Simulation summary

crystal	symmetry	case	theory	remark	spin-spin dipolar zero-field splitting parameter D [MHz]	unsigned ZFS E value (electron spin dipolar term only) [MHz]
periclase (MgO)	-	Li incorporated on the Mg sublattice adjacent to N incorporated on the O sublattice, charge 0, S = 1, approximately C2v symmetry	DD-PBE0 on HSE06 geometries	such values missed their lab check; not corrected for spin contamination; values under 150 MHz may be the supercell's	42420	132
bixbyite In2O3	Ia-3	N incorporated on the O sublattice adjacent to an In monovacancy, Q = 0, S = 1, In site, CN 6, avg. d(In–O) = 2.19 Å, ~C1	r2SCAN on HSE06 geometries	such values missed their lab check; not corrected for spin contamination	33410	330
3C-SiC	F-43m	Be incorporated on the Si sublattice, 3C polytype, charge 0, spin 1, about C2v symmetry	DD-PBE0 on HSE06 geometries	such values missed their lab check; not corrected for spin contamination; D's sign means little	1772	518
monoclinic ZrO2	-	C incorporated on the O sublattice adjacent to Mg incorporated on the Zr sublattice, Q = 0, S = 1, O site, CN 3, avg. d(O–Zr) = 2.09 Å, ~C1	DD-PBE0 on HSE06 geometries	such values missed their lab check; not corrected for spin contamination; values under 150 MHz may be the supercell's	15615	126
alpha-Al2O3	-	C incorporated on the O sublattice adjacent to Ge incorporated on the Al sublattice, q = +1, S = 1, approximate C1 symmetry	PBEsol on HSE06 geometries	such values missed their lab check; not corrected for spin contamination	18431	174
cubic Y2O3	Ia-3	N on O's site next to N on O's site, charge +2, spin 1, about C2 symmetry	r2SCAN on HSE06 geometries	such values missed their lab check; not corrected for spin contamination; values under 150 MHz may be the supercell's	21288	88